Simulation summary

r2SCAN ΔSCF predicts that a Zn atom (neighbours O at 1.90, 1.98 and 2.06 Å; H at 1.62 Å; nearest metal Zn at 2.77 Å; 1.62 Å from the defect) at an O vacancy holding two H (charge 0; as two H on metals; the missing O was bonded to 2 In and 2 Zn; nearest metals In at 1.9 Å, In at 2.2 Å, Zn at 2.3 Å, Zn at 2.3 Å and Ga at 3.4 Å) in amorphous InGaZnO4 of low density (5.24 g/cm³) (remark: not checked against measurements; a learned potential made the glass) has a Zn 2p binding energy relative to the average for zinc in the defect-free film of -0.04 eV.